## orthorhombic AlAuPd (space group Cmcm)
r2SCAN results
quadrupole coupling size (Au): 67.2 MHz
highest NQR line (Au): 33.8 MHz

## tetragonal Al2AuTa (space group P4/mmm)
r2SCAN results
quadrupole coupling size (Au): 386 MHz
highest NQR line (Au): 193 MHz

## monoclinic AuPt8Ni2 (space group C2/m)
r2SCAN results
quadrupole coupling size (Au): 39.3 MHz
highest NQR line (Au): 20.9 MHz

## LaAu2Sn2 (space group I4/mmm)
r2SCAN results
quadrupole coupling size (Au): 235 MHz
highest NQR line (Au): 117 MHz

## monoclinic Zn7Au2Pd2 (space group C2/m)
r2SCAN results
quadrupole coupling size (Au): 184 MHz
highest NQR line (Au): 101 MHz

## monoclinic OsRb2Br4F2 (space group C2/m)
r²SCAN+rVV10 results
quadrupole coupling size (Os): 405 MHz
highest NQR line (Os): 202 MHz

## orthorhombic Ga4IrCoY2 (space group Amm2)
r2SCAN results
quadrupole coupling size (Ir): 178 MHz
highest NQR line (Ir): 100 MHz

## tetragonal AuPd2BaP (space group P4/nmm)
r2SCAN results
quadrupole coupling size (Au): 389 MHz
highest NQR line (Au): 194 MHz

## tetragonal IrRhNbTa (space group I-4m2)
r2SCAN results
quadrupole coupling size (Nb): 2.77 MHz
highest NQR line (Nb): 0.461 MHz
field gradient Vzz (Ir): 0.86 ×10²¹ V/m²
field gradient's asymmetry (Ir): 0.00

## orthorhombic AuPtPdMg (space group Pmmm)
r2SCAN results
quadrupole coupling size (Au): 154 MHz
highest NQR line (Au): 82.9 MHz

## monoclinic HgMgSe2 (space group C2/m)
r²SCAN+rVV10 results
quadrupole coupling size (Hg): 568 MHz
highest NQR line (Hg): 285 MHz

## monoclinic IrTi2Te6 (space group C2/m)
r²SCAN+rVV10 results
quadrupole coupling size (Ir): 203 MHz
highest NQR line (Ir): 102 MHz